Computed values

crystal	system	theory	remark	log10 of the reactive sticking coefficient at 300 °C, neglecting site blocking by the layer
reaction MoCp(CO)2(NO)* → MoCp(CO)(NO)* + CO* on Mo(110) precovered with 1.1 (Cp) per nm²	slab cell with a surface area of 1.75 nm²	harmonic transition-state theory on r2SCAN+rVV10//rev-vdW-DF2	the same calculation in rev-vdW-DF2 missed its lab check on clean surfaces' barriers; the barrier may be too high, as the path starts above the reactants' lowest state; may be too fast, as any rise to the separated fragments isn't counted	0.0
the reaction NH3* → NH2* + H* on Ru(0001) precovered with 1.9 (Cp) per nm²	1.59 nm² cell	harmonic transition-state theory on r2SCAN+rVV10//rev-vdW-DF2	the same calculation in rev-vdW-DF2 missed its lab check on clean surfaces' barriers; any barrier to entering the layer is left out	-3.3